{"formula": "orthorhombic (Pca2_1) Hf0.5Zr0.5O2(111) ferroelectric capacitor with Ru(0001) electrodes at zero bias", "case": "6 cation planes thick, ordered alloy, hcp Ru strained to fit the film, abrupt single-domain model, polarization counted from cubic fluorite, with 1/2 F added for each outermost cation at its top interface", "xc": "r²SCAN+rVV10", "remark": "not checked against measurements; such voltages were far off in lab checks, mostly with the wrong sign", "built-in voltage (Φ_Bn,top − Φ_Bn,bottom)/q at D = 0 [V]": -0.03}
{"formula": "orthorhombic (Pca2_1) Hf0.5Zr0.5O2(001) ferroelectric capacitor with Mo(110) electrodes at zero bias", "case": "8 cation planes thick, ordered alloy, bcc Mo strained to fit the film, abrupt single-domain model, polarization counted from cubic fluorite, with 1 O removed for each outermost cation at its top interface", "xc": "r²SCAN+rVV10", "remark": "not checked against measurements; such voltages were far off in lab checks, mostly with the wrong sign", "built-in voltage (Φ_Bn,top − Φ_Bn,bottom)/q at D = 0 [V]": -0.66}